Relaxed structures from a DFT study of La on Zr's site next to Ti on Hf's site in HfZrO4 (Pc)

They can include metastable forms and reference structures, such as a clean host or a free molecule. Learned potentials proposed many of the starting structures, and made any amorphous part.

A periodic cell (Hf23LaO96TiZr23, charge -1), relaxed in HSE06:
144
Lattice="-5.2703 -10.0914 5.0721 -5.2277 5.0457 -10.1443 5.2845 -5.0457 -10.1443" pbc="T T T"
Zr -0.119 -1.189 -17.749
O -1.352 -4.954 -16.494
O -1.37 0.168 -16.471
O -0.694 -2.214 -15.96
Hf -2.433 -6.237 -15.198
Hf 0.219 -3.868 -15.196
Hf -2.413 -1.181 -15.19
O -1.258 -4.773 -14.01
O -3.822 -5.266 -13.942
O -3.789 -0.179 -13.936
O -1.161 0.182 -13.946
O -2.018 -7.289 -13.466
O -4.585 -7.952 -13.403
O -4.5 -2.884 -13.405
O 0.726 -2.851 -13.403
O -1.9 -2.149 -13.372
Zr -2.778 -8.928 -12.692
Zr -5.384 -6.243 -12.67
Zr -2.729 -3.888 -12.676
Zr 2.538 -3.811 -12.65
Zr -0.124 -1.176 -12.661
Zr -2.749 1.191 -12.667
La -0.007 -6.341 -12.632
O -4.019 -10.284 -11.407
O -1.362 -9.888 -11.444
O -4.016 -5.233 -11.395
O 3.912 -4.849 -11.406
O -4.014 -0.179 -11.398
O -1.393 0.191 -11.397
O 1.373 -5.088 -11.294
O -1.423 -4.81 -11.312
O -3.34 -7.897 -10.876
O -5.963 -7.245 -10.867
O -3.334 -2.838 -10.872
O 1.911 -2.76 -10.879
O -5.948 -2.195 -10.867
O -3.329 2.196 -10.869
O -0.689 -2.161 -10.838
O -0.764 -7.274 -10.577
Hf -2.414 -11.251 -10.167
Hf -5.051 -8.912 -10.137
Hf 0.222 -8.936 -10.096
Hf -2.447 -6.215 -10.087
Hf 2.826 -6.201 -10.15
Hf -5.049 -3.873 -10.15
Hf 0.192 -3.843 -10.103
Hf -2.437 -1.177 -10.139
Hf -5.056 1.18 -10.145
O -3.802 -10.268 -8.884
O -1.181 -9.901 -8.877
O -6.43 -4.867 -8.897
O 4.065 -4.879 -8.881
O -3.807 -0.174 -8.87
O -6.416 0.169 -8.876
O -1.191 0.187 -8.871
O -3.823 -5.219 -8.839
O 1.444 -5.239 -8.828
O -1.18 -4.85 -8.829
O -1.898 -12.243 -8.36
O 3.345 -7.248 -8.359
O -4.527 -2.859 -8.367
O -4.545 -7.905 -8.341
O 0.741 -7.939 -8.294
O -7.168 -7.22 -8.336
O 0.72 -2.867 -8.308
O -7.147 -2.181 -8.325
O -1.909 -2.17 -8.329
O -4.538 2.181 -8.344
O -1.963 -7.171 -8.203
Zr -0.134 -11.271 -7.598
Zr -2.785 -8.903 -7.593
Zr 2.516 -8.919 -7.569
Zr -5.402 -6.202 -7.585
Zr -0.14 -6.235 -7.595
Zr -8.019 -3.871 -7.609
Zr -2.775 -3.852 -7.577
Zr 2.49 -3.867 -7.585
Zr -5.366 -1.193 -7.609
Zr -0.144 -1.172 -7.603
Zr -2.766 1.207 -7.604
O -6.683 -4.894 -6.385
O 1.231 -10.277 -6.322
O -4.035 -10.238 -6.333
O -1.394 -9.895 -6.331
O -9.285 -5.238 -6.338
O -4.076 -5.163 -6.282
O 1.231 -5.241 -6.307
O -1.399 -4.858 -6.306
O -4.03 -0.184 -6.333
O -1.396 0.197 -6.332
O -0.719 -12.284 -5.813
O -3.346 -7.9 -5.773
O 1.948 -7.925 -5.767
O -5.966 -7.249 -5.804
O -0.673 -7.234 -5.763
O -8.616 -2.853 -5.824
O 1.922 -2.867 -5.779
O -3.358 -2.837 -5.833
O -0.704 -2.191 -5.798
O -3.339 2.22 -5.821
O -5.922 -2.326 -5.749
Hf 0.182 -13.967 -5.08
Hf -2.441 -11.24 -5.061
Hf -5.085 -8.912 -5.056
Hf 0.191 -8.924 -5.057
Hf -7.676 -6.198 -5.088
Hf -2.431 -6.241 -5.071
Hf 0.189 -3.876 -5.066
Ti -5.032 -3.828 -5.111
Hf -2.427 -1.171 -5.079
O -6.384 -4.864 -3.905
O -3.7 -0.049 -3.861
O -3.83 -10.281 -3.803
O -1.192 -9.915 -3.798
O -3.765 -5.402 -3.765
O -9.079 -5.236 -3.819
O -1.177 -4.881 -3.792
O -1.143 0.172 -3.803
O -4.471 -3.13 -3.518
O -1.938 -12.269 -3.264
O -1.883 -7.259 -3.264
O -7.171 -7.203 -3.27
O 0.698 -2.872 -3.265
O -1.954 -2.183 -3.276
O -4.567 -7.956 -3.229
Zr -5.384 -6.202 -2.578
Zr -2.762 -3.944 -2.578
Zr -2.783 -8.913 -2.529
Zr -0.133 -6.253 -2.523
Zr -0.153 -1.185 -2.535
O -4.04 -10.283 -1.256
O -1.412 -9.915 -1.265
O -4.015 -5.228 -1.25
O -1.405 -4.871 -1.249
O -3.45 -2.768 -0.866
O -3.332 -7.91 -0.713
O -5.968 -7.218 -0.726
O -0.752 -2.2 -0.731
Hf -2.455 -11.264 0.005
Hf -5.082 -8.902 -0.004
Hf -2.443 -6.231 0.013
O -3.823 -10.268 1.266
O -3.811 -5.223 1.283
O -4.565 -7.897 1.791

A periodic cell (Hf23LaO96TiZr23, charge -2, net moment 1 μB), relaxed in HSE06:
144
Lattice="-5.2703 -10.0914 5.0721 -5.2277 5.0457 -10.1443 5.2845 -5.0457 -10.1443" pbc="T T T"
Zr -0.1 -1.15 -17.735
O -1.414 0.142 -16.554
O -1.371 -4.859 -16.471
O -0.677 -2.191 -15.932
Hf -2.401 -6.226 -15.21
Hf 0.217 -3.861 -15.213
Hf -2.401 -1.138 -15.237
O -3.676 -5.105 -13.991
O -3.805 -0.181 -13.959
O -1.185 0.215 -13.975
O -1.117 -4.865 -13.942
O -4.396 -8.122 -13.586
O -1.889 -7.224 -13.415
O -4.531 -2.852 -13.391
O 0.732 -2.848 -13.419
O -1.884 -2.141 -13.421
Zr -2.765 -8.965 -12.684
Zr -0.124 -6.232 -12.676
Zr 2.494 -3.851 -12.682
Zr -2.717 -3.809 -12.651
Zr -0.124 -1.134 -12.712
Zr -2.75 1.174 -12.677
La -5.27 -6.37 -12.563
O -3.98 -10.282 -11.389
O -1.361 -9.907 -11.387
O 1.257 -5.238 -11.409
O 3.871 -4.883 -11.447
O -1.34 -4.847 -11.406
O -4.013 -0.15 -11.409
O -1.362 0.203 -11.411
O -3.881 -5.07 -11.284
O -3.386 -7.795 -10.998
O -0.699 -7.233 -10.859
O 1.917 -2.86 -10.889
O -3.341 -2.754 -10.868
O -0.7 -2.181 -10.885
O -5.944 -2.162 -10.843
O -3.308 2.158 -10.812
O -6.01 -7.317 -10.489
Hf 2.835 -6.223 -10.153
Hf 0.194 -3.863 -10.156
Hf -2.443 -11.249 -10.144
Hf 0.195 -8.919 -10.143
Hf -2.433 -6.206 -10.146
Hf -5.061 -3.835 -10.097
Hf -2.416 -1.144 -10.137
Hf -5.061 1.187 -10.121
Ti -5.004 -8.89 -10.043
O -3.803 -10.259 -8.87
O -1.179 -9.914 -8.881
O 1.431 -5.252 -8.892
O -1.192 -4.862 -8.874
O 4.083 -4.896 -8.932
O -3.816 -0.188 -8.874
O -6.443 0.179 -8.87
O -1.179 0.189 -8.873
O -3.81 -5.233 -8.826
O -6.431 -4.849 -8.824
O 3.349 -7.237 -8.359
O -1.909 -12.265 -8.336
O 0.709 -7.918 -8.338
O -1.908 -7.231 -8.347
O -4.537 -2.865 -8.303
O 0.651 -2.902 -8.331
O -7.156 -2.174 -8.343
O -1.929 -2.166 -8.331
O -4.562 2.138 -8.285
O -4.508 -7.925 -8.246
O -7.246 -7.145 -8.152
Zr -0.135 -11.276 -7.601
Zr -2.766 -8.912 -7.592
Zr 2.482 -8.892 -7.593
Zr -5.385 -6.247 -7.594
Zr -0.155 -6.237 -7.605
Zr -8.006 -3.869 -7.612
Zr -2.765 -3.866 -7.586
Zr 2.459 -3.899 -7.621
Zr -5.4 -1.169 -7.599
Zr -0.139 -1.189 -7.602
Zr -2.777 1.187 -7.6
O -1.378 -9.928 -6.351
O -9.253 -5.262 -6.363
O -4.015 -10.283 -6.328
O 1.227 -10.277 -6.328
O -4.019 -5.242 -6.305
O 1.196 -5.231 -6.334
O -1.406 -4.87 -6.323
O -6.636 -4.842 -6.302
O -4.025 -0.192 -6.326
O -1.404 0.179 -6.339
O -8.576 -2.846 -5.86
O -0.705 -12.305 -5.803
O 1.913 -7.872 -5.818
O -0.712 -7.237 -5.786
O -3.333 -2.867 -5.776
O 1.896 -2.852 -5.805
O -5.944 -2.181 -5.789
O -0.721 -2.191 -5.788
O -3.32 2.176 -5.778
O -3.304 -7.927 -5.748
O -5.918 -7.225 -5.737
Hf 0.205 -14.015 -5.138
Hf -2.438 -11.266 -5.068
Hf -5.051 -8.925 -5.056
Hf -7.675 -6.246 -5.082
Hf -5.075 -3.88 -5.064
Hf 0.18 -3.872 -5.075
Hf -2.448 -1.169 -5.074
Hf 0.187 -8.919 -5.046
Hf -2.442 -6.232 -5.044
O -3.85 -10.307 -3.797
O -1.286 -9.824 -3.846
O -9.073 -5.375 -3.82
O -3.826 -5.229 -3.792
O -6.447 -4.878 -3.788
O -1.198 -4.857 -3.799
O -3.81 -0.176 -3.803
O -1.196 0.179 -3.825
O -2.03 -12.36 -3.346
O -4.548 -2.875 -3.258
O 0.703 -2.87 -3.276
O -1.927 -2.178 -3.266
O -4.536 -7.931 -3.246
O -7.163 -7.238 -3.246
O -1.935 -7.189 -3.214
Zr -0.159 -1.185 -2.558
Zr -2.761 -8.94 -2.523
Zr -5.402 -6.247 -2.521
Zr -0.151 -6.22 -2.519
Zr -2.783 -3.866 -2.529
O -4.054 -10.27 -1.263
O -4.035 -5.229 -1.256
O -1.413 -4.847 -1.251
O -1.463 -9.869 -1.146
O -3.361 -7.883 -0.711
O -5.983 -7.234 -0.722
O -3.351 -2.862 -0.724
O -0.711 -2.191 -0.738
Hf -5.082 -8.911 -0.008
Hf -2.46 -6.215 0.004
Hf -2.462 -11.292 0.074
O -3.858 -10.262 1.267
O -3.837 -5.221 1.271
O -4.566 -7.919 1.801

A periodic cell (Hf23LaO96TiZr23, charge -3, net moment 2 μB), relaxed in HSE06:
144
Lattice="-5.2703 -10.0914 5.0721 -5.2277 5.0457 -10.1443 5.2845 -5.0457 -10.1443" pbc="T T T"
Zr -0.132 -1.192 -17.753
O -1.349 -4.882 -16.5
O -1.378 0.175 -16.47
O -3.262 -2.893 -15.865
O -0.678 -2.189 -15.927
Hf -2.407 -6.216 -15.211
Hf 0.215 -3.878 -15.188
Hf -2.414 -1.19 -15.191
O -1.258 -4.779 -13.994
O -3.822 -5.264 -13.934
O -3.799 -0.187 -13.94
O -1.178 0.193 -13.944
O -2.004 -7.316 -13.491
O -4.591 -7.948 -13.4
O -4.512 -2.883 -13.383
O 0.72 -2.855 -13.387
O -1.906 -2.136 -13.352
Zr -2.78 -8.943 -12.684
Zr -5.377 -6.234 -12.672
Zr -2.731 -3.89 -12.673
Zr 2.538 -3.814 -12.653
Zr -0.121 -1.17 -12.665
Zr -2.75 1.178 -12.678
La -0.014 -6.391 -12.535
O -1.429 -9.961 -11.479
O -4.047 -10.279 -11.407
O -4.024 -5.217 -11.41
O 3.921 -4.846 -11.41
O -3.995 -0.182 -11.403
O -1.377 0.208 -11.395
O 1.377 -5.052 -11.288
O -1.431 -4.77 -11.3
O -3.354 -7.902 -10.873
O -5.962 -7.235 -10.856
O -3.334 -2.828 -10.853
O 1.917 -2.744 -10.869
O -5.955 -2.184 -10.871
O -3.313 2.186 -10.868
O -0.679 -2.142 -10.833
O -0.768 -7.213 -10.505
Hf -2.41 -11.225 -10.155
Hf 2.822 -6.207 -10.156
Hf -5.053 -3.862 -10.152
Hf -5.061 -8.921 -10.149
Hf -2.417 -6.237 -10.082
Hf 0.191 -3.832 -10.104
Hf -2.428 -1.163 -10.141
Hf -5.055 1.177 -10.146
Ti 0.274 -8.929 -10.042
O -3.842 -10.285 -8.887
O -1.264 -9.884 -8.852
O -3.845 -5.209 -8.877
O -6.441 -4.868 -8.901
O 4.064 -4.854 -8.874
O -3.807 -0.169 -8.874
O -6.438 0.177 -8.888
O -1.184 0.187 -8.869
O 1.439 -5.239 -8.831
O -1.184 -4.83 -8.825
O -1.892 -12.257 -8.36
O 3.348 -7.234 -8.355
O -4.533 -2.864 -8.352
O -4.541 -7.922 -8.345
O -7.166 -7.224 -8.338
O 0.722 -2.864 -8.303
O -7.149 -2.19 -8.336
O -1.899 -2.166 -8.345
O -4.546 2.174 -8.333
O 0.747 -7.943 -8.183
O -2 -7.134 -8.142
Zr -0.143 -11.217 -7.643
Zr -2.762 -8.924 -7.609
Zr 2.47 -8.927 -7.605
Zr -0.137 -6.256 -7.605
Zr -5.396 -6.228 -7.638
Zr -2.75 -3.869 -7.624
Zr 2.488 -3.872 -7.592
Zr -8.036 -3.848 -7.612
Zr -5.395 -1.184 -7.601
Zr -0.144 -1.168 -7.601
Zr -2.772 1.203 -7.588
O -3.991 -5.261 -6.372
O -6.65 -4.884 -6.378
O 1.239 -10.285 -6.304
O -4.022 -10.237 -6.336
O -1.374 -9.884 -6.318
O -9.262 -5.24 -6.333
O 1.237 -5.246 -6.31
O -1.379 -4.839 -6.305
O -4.031 -0.183 -6.33
O -1.4 0.183 -6.326
O -3.316 -2.842 -5.883
O -0.713 -12.272 -5.799
O -5.945 -7.231 -5.806
O -8.604 -2.862 -5.811
O 1.927 -2.873 -5.775
O -5.961 -2.212 -5.807
O -0.682 -2.184 -5.8
O -3.34 2.22 -5.814
O -3.318 -7.933 -5.727
O -0.658 -7.218 -5.728
Hf 0.185 -13.953 -5.085
Hf -2.425 -11.233 -5.058
Hf 0.207 -8.923 -5.053
Hf -7.685 -6.218 -5.08
Hf -2.418 -6.243 -5.085
Hf -5.044 -3.923 -5.148
Hf 0.181 -3.883 -5.069
Hf -2.428 -1.187 -5.064
Hf -5.069 -8.899 -5.047
O -6.438 -4.886 -3.857
O -3.827 -10.275 -3.797
O -1.19 -9.899 -3.788
O -3.829 -5.365 -3.844
O -9.092 -5.251 -3.816
O -1.19 -4.882 -3.794
O -3.701 -0.061 -3.849
O -1.145 0.171 -3.801
O -4.39 -3.046 -3.485
O -7.174 -7.236 -3.288
O 0.717 -2.881 -3.259
O -1.881 -2.189 -3.295
O -1.945 -12.255 -3.249
O -4.575 -7.95 -3.202
O -1.912 -7.23 -3.24
Zr -2.789 -8.898 -2.517
Zr -5.392 -6.188 -2.512
Zr -0.145 -6.241 -2.521
Zr -2.793 -3.916 -2.545
Zr -0.145 -1.188 -2.535
O -4.039 -10.287 -1.252
O -1.416 -9.914 -1.264
O -3.931 -5.294 -1.288
O -1.359 -4.839 -1.245
O -3.381 -2.699 -0.929
O -3.322 -7.936 -0.678
O -5.968 -7.239 -0.713
O -0.705 -2.173 -0.708
Hf -2.461 -11.262 -0.003
Hf -5.08 -8.906 0.014
Hf -2.468 -6.192 -0.003
O -3.824 -10.283 1.271
O -3.833 -5.323 1.336
O -4.582 -7.93 1.824

A periodic cell (Hf23LaO96TiZr23, charge -1), relaxed in DD-r2SCAN (20.5% exact exchange):
144
Lattice="-5.2573 -10.0683 5.0593 -5.2122 5.0342 -10.1186 5.2723 -5.0342 -10.1186" pbc="T T T"
Zr -0.114 -1.185 -17.706
O -1.335 -4.936 -16.45
O -1.354 0.172 -16.431
O -3.264 -2.878 -15.858
O -0.685 -2.204 -15.907
Hf -2.421 -6.222 -15.16
Hf 0.221 -3.861 -15.16
Hf -2.404 -1.177 -15.154
O -1.258 -4.755 -13.978
O -3.816 -5.261 -13.912
O -3.785 -0.187 -13.906
O -1.163 0.189 -13.915
O -4.578 -7.948 -13.357
O -2.023 -7.258 -13.419
O -4.495 -2.889 -13.361
O 0.719 -2.855 -13.358
O -1.901 -2.133 -13.328
Zr -2.766 -8.911 -12.663
La -0.001 -6.329 -12.604
Zr -5.365 -6.228 -12.639
Zr -2.72 -3.88 -12.645
Zr 2.537 -3.804 -12.62
Zr -0.12 -1.173 -12.63
Zr -2.739 1.186 -12.637
O -3.997 -10.264 -11.379
O -1.346 -9.858 -11.411
O -3.995 -5.225 -11.367
O 3.913 -4.835 -11.378
O -3.992 -0.183 -11.371
O -1.378 0.195 -11.368
O 1.38 -5.079 -11.268
O -1.409 -4.794 -11.285
O -3.323 -7.883 -10.834
O -5.94 -7.223 -10.825
O -3.32 -2.835 -10.83
O 1.912 -2.758 -10.837
O -5.927 -2.186 -10.827
O -0.682 -2.152 -10.797
O -3.314 2.186 -10.829
O -0.75 -7.246 -10.527
Hf -2.407 -11.223 -10.141
Hf -5.036 -8.895 -10.114
Hf 0.223 -8.918 -10.072
Hf -2.44 -6.197 -10.064
Hf 2.821 -6.186 -10.125
Hf -5.035 -3.867 -10.125
Hf 0.194 -3.837 -10.081
Hf -2.429 -1.172 -10.115
Hf -5.041 1.174 -10.121
O -3.799 -10.253 -8.865
O -1.184 -9.87 -8.856
O 4.047 -4.86 -8.863
O -6.42 -4.849 -8.876
O -3.804 -0.182 -8.853
O -6.406 0.175 -8.857
O -1.194 0.194 -8.853
O -3.819 -5.214 -8.824
O 1.434 -5.235 -8.813
O -1.183 -4.831 -8.811
O -1.899 -12.204 -8.33
O -4.54 -7.9 -8.309
O 0.733 -7.935 -8.259
O -7.156 -7.191 -8.303
O 3.33 -7.22 -8.329
O -4.522 -2.866 -8.335
O 0.712 -2.872 -8.277
O -7.136 -2.166 -8.293
O -1.913 -2.153 -8.296
O -4.533 2.164 -8.313
O -1.968 -7.142 -8.169
Zr -0.13 -11.243 -7.58
Zr -2.774 -8.885 -7.576
Zr 2.513 -8.901 -7.551
Zr -5.384 -6.189 -7.568
Zr -0.138 -6.221 -7.58
Zr -7.994 -3.863 -7.59
Zr 2.486 -3.86 -7.568
Zr -2.765 -3.846 -7.559
Zr -5.35 -1.191 -7.59
Zr -0.141 -1.168 -7.585
Zr -2.757 1.201 -7.586
O -6.647 -4.872 -6.361
O 1.239 -10.259 -6.308
O -4.014 -10.221 -6.317
O -1.379 -9.87 -6.316
O -9.248 -5.231 -6.324
O -4.051 -5.161 -6.271
O 1.239 -5.235 -6.294
O -1.383 -4.843 -6.293
O -4.008 -0.188 -6.319
O -1.383 0.2 -6.316
O -0.712 -12.252 -5.785
O -5.945 -7.227 -5.775
O -8.589 -2.852 -5.795
O 1.922 -2.865 -5.752
O -3.347 -2.84 -5.801
O -0.697 -2.183 -5.77
O -3.326 2.211 -5.796
O -3.331 -7.89 -5.745
O -0.665 -7.214 -5.737
O -5.903 -2.314 -5.719
Hf 0.183 -13.937 -5.068
Hf -7.656 -6.183 -5.076
Hf -2.424 -6.225 -5.065
Hf 0.189 -3.871 -5.056
Ti -5.021 -3.832 -5.098
Hf -2.42 -1.168 -5.068
Hf -2.433 -11.212 -5.049
Hf -5.07 -8.895 -5.044
Hf 0.192 -8.906 -5.046
O -6.383 -4.845 -3.892
O -3.692 -0.051 -3.858
O -3.827 -10.264 -3.797
O -1.195 -9.883 -3.792
O -3.768 -5.395 -3.772
O -9.064 -5.234 -3.814
O -1.182 -4.864 -3.789
O -1.145 0.177 -3.796
O -4.474 -3.14 -3.494
O -7.161 -7.175 -3.252
O -1.96 -2.166 -3.257
O -1.94 -12.229 -3.245
O -4.564 -7.949 -3.21
O -1.888 -7.23 -3.245
O 0.688 -2.878 -3.248
Zr -5.37 -6.188 -2.571
Zr -2.755 -3.937 -2.575
Zr -2.773 -8.893 -2.524
Zr -0.132 -6.238 -2.52
Zr -0.15 -1.182 -2.531
O -4.021 -10.264 -1.253
O -1.4 -9.889 -1.261
O -3.995 -5.222 -1.25
O -1.393 -4.856 -1.248
O -3.438 -2.767 -0.852
O -3.319 -7.897 -0.698
O -5.948 -7.196 -0.711
O -0.745 -2.192 -0.718
Hf -2.449 -11.237 0.004
Hf -5.068 -8.885 -0.004
Hf -2.437 -6.214 0.01
O -3.82 -10.252 1.259
O -3.809 -5.22 1.274
O -4.559 -7.891 1.798

A periodic cell (Hf23LaO96TiZr23, charge -2, net moment 1 μB), relaxed in DD-r2SCAN (20.5% exact exchange):
144
Lattice="-5.2573 -10.0683 5.0593 -5.2122 5.0342 -10.1186 5.2723 -5.0342 -10.1186" pbc="T T T"
Zr -0.094 -1.144 -17.692
O -1.389 0.159 -16.504
O -1.352 -4.841 -16.43
O -0.667 -2.177 -15.878
Hf -2.39 -6.206 -15.174
Hf 0.221 -3.852 -15.176
Hf -2.389 -1.129 -15.199
O -3.666 -5.095 -13.961
O -1.117 -4.845 -13.909
O -3.799 -0.187 -13.927
O -1.187 0.224 -13.938
O -4.397 -8.126 -13.536
O -1.894 -7.195 -13.37
O 0.726 -2.851 -13.375
O -1.882 -2.123 -13.378
O -4.522 -2.856 -13.345
Zr -2.75 -8.947 -12.654
Zr 2.492 -3.843 -12.651
Zr -0.118 -1.129 -12.68
Zr -0.119 -6.215 -12.645
Zr -2.703 -3.8 -12.62
Zr -2.738 1.172 -12.646
La -5.249 -6.355 -12.535
O -3.952 -10.267 -11.365
O -1.343 -9.88 -11.359
O 1.265 -5.229 -11.381
O 3.872 -4.867 -11.417
O -1.325 -4.832 -11.377
O -3.989 -0.153 -11.38
O -1.346 0.208 -11.381
O -3.859 -5.06 -11.258
O -3.371 -7.784 -10.955
O -0.69 -7.213 -10.82
O 1.92 -2.857 -10.848
O -3.324 -2.751 -10.826
O -0.691 -2.171 -10.844
O -5.921 -2.15 -10.802
O -3.291 2.148 -10.77
O -5.985 -7.286 -10.443
Hf -2.431 -11.222 -10.119
Hf 0.199 -8.9 -10.118
Hf -2.423 -6.191 -10.121
Hf 2.83 -6.205 -10.128
Hf 0.197 -3.855 -10.13
Hf -5.043 -3.828 -10.074
Hf -2.406 -1.137 -10.112
Hf -5.044 1.183 -10.096
Ti -4.992 -8.873 -10.02
O -3.797 -10.24 -8.855
O -1.18 -9.882 -8.861
O 1.422 -5.246 -8.872
O 4.064 -4.875 -8.911
O -1.193 -4.843 -8.856
O -3.81 -0.193 -8.854
O -6.431 0.189 -8.851
O -1.18 0.198 -8.853
O -3.805 -5.227 -8.81
O -6.419 -4.827 -8.807
O -1.909 -12.224 -8.302
O 0.703 -7.91 -8.307
O -1.907 -7.203 -8.314
O 3.336 -7.206 -8.326
O -4.529 -2.869 -8.272
O 0.644 -2.907 -8.298
O -7.144 -2.155 -8.309
O -1.928 -2.149 -8.298
O -4.555 2.124 -8.252
O -4.502 -7.92 -8.208
O -7.235 -7.114 -8.12
Zr -0.129 -11.248 -7.582
Zr -2.753 -8.893 -7.574
Zr 2.48 -8.872 -7.575
Zr -5.368 -6.231 -7.58
Zr -0.148 -6.219 -7.587
Zr -7.981 -3.859 -7.593
Zr -2.753 -3.858 -7.569
Zr 2.459 -3.89 -7.603
Zr -5.381 -1.164 -7.581
Zr -0.133 -1.184 -7.584
Zr -2.764 1.185 -7.581
O -3.992 -10.263 -6.313
O 1.237 -10.255 -6.314
O -1.361 -9.899 -6.334
O -9.217 -5.252 -6.348
O -3.996 -5.234 -6.292
O 1.209 -5.221 -6.319
O -1.389 -4.853 -6.308
O -6.606 -4.826 -6.289
O -4.002 -0.194 -6.31
O -1.388 0.184 -6.322
O -0.696 -12.27 -5.771
O 1.914 -7.854 -5.791
O -0.702 -7.214 -5.758
O -8.547 -2.843 -5.828
O 1.898 -2.847 -5.775
O -5.921 -2.17 -5.761
O -0.711 -2.179 -5.759
O -3.287 -7.913 -5.718
O -5.895 -7.203 -5.711
O -3.317 -2.864 -5.749
O -3.303 2.166 -5.748
Hf 0.207 -13.985 -5.126
Hf -2.429 -11.237 -5.056
Hf -7.651 -6.229 -5.073
Hf -5.058 -3.873 -5.053
Hf 0.183 -3.865 -5.063
Hf -2.439 -1.163 -5.062
Hf -5.034 -8.906 -5.045
Hf 0.191 -8.899 -5.035
Hf -2.432 -6.214 -5.033
O -3.845 -10.288 -3.792
O -1.286 -9.793 -3.841
O -9.054 -5.372 -3.82
O -3.821 -5.223 -3.787
O -6.435 -4.859 -3.785
O -1.201 -4.837 -3.794
O -3.806 -0.182 -3.797
O -1.199 0.188 -3.818
O -2.036 -12.315 -3.325
O 0.694 -2.875 -3.255
O -4.53 -7.923 -3.227
O -7.149 -7.208 -3.228
O -1.936 -7.16 -3.195
O -4.544 -2.879 -3.24
O -1.929 -2.16 -3.247
Zr -0.155 -1.18 -2.552
Zr -2.75 -8.917 -2.518
Zr -5.384 -6.23 -2.517
Zr -0.147 -6.202 -2.514
Zr -2.772 -3.858 -2.524
O -4.031 -10.25 -1.259
O -4.013 -5.22 -1.254
O -1.398 -4.83 -1.248
O -1.448 -9.838 -1.145
O -3.347 -7.868 -0.694
O -5.961 -7.212 -0.707
O -3.337 -2.858 -0.71
O -0.704 -2.18 -0.722
Hf -5.068 -8.893 -0.008
Hf -2.452 -6.197 0.003
Hf -2.455 -11.258 0.071
O -3.855 -10.244 1.259
O -3.833 -5.216 1.264
O -4.562 -7.911 1.809
